Calculated properties

| formula | case | theory | remark | height of the monolayer's topmost atom above that of the uncoated surface, excluding hydrogen atoms [Å] |
|---|---|---|---|---|
| adsorbate-free NiAl(110) | ordered monolayer of the sulfonic acid C12H26O3S (R-SO3H → RSO3* + ½ H2, R = dodecyl), 3.46 molecules per nm², 2 per cell | rev-vdW-DF2 | this kind of calculation missed its lab check | 13.0 |
| (111) face of bare rhodium | ordered monolayer of the phosphonic acid C4H11O3P (R-PO(OH)2 → RPO3* + H2, R = butyl), 3.22 molecules per nm², 1 per cell | rev-vdW-DF2 | this kind of calculation missed its lab check | 5.4 |
| α-quartz SiO2(10-10) with 7.6 vicinal silanols per nm² | ordered monolayer of the silanetriol C12H28O3Si (O-H* + R-Si(OH)3 → O-Si(OH)2R* + H2O, R = dodecyl), 3.82 molecules per nm², 1 per cell | rev-vdW-DF2 | this kind of calculation missed its lab check; the silanes aren't cross-linked | 12.1 |
| clean monoclinic ZrO2(-111) | ordered monolayer of the phosphonic acid C6H6F9O3P (R-PO(OH)2 → RPO3H* + H*, R = 1H,1H,2H,2H-perfluorohexyl, H* on a surface anion), 2.25 molecules per nm², 1 per cell | rev-vdW-DF2 | this kind of calculation missed its lab check; protons moved, so the layer isn't quite the equation's product | 6.9 |
| adsorbate-free RuAl(110) | ordered monolayer of the carboxylic acid C7HF5O2 (R-COOH → RCOO* + ½ H2, R = pentafluorophenyl), 3.99 molecules per nm², 2 per cell | rev-vdW-DF2 | this kind of calculation missed its lab check; r2SCAN+rVV10's magnetism here may be an artefact | 8.1 |
| (111) face of bare iridium | ordered monolayer of the phosphonic acid C11H25O4P (R-PO(OH)2 → RPO3H* + ½ H2, R = 11-hydroxyundecyl), 4.49 molecules per nm², 2 per cell | rev-vdW-DF2 | this kind of calculation missed its lab check | 15.4 |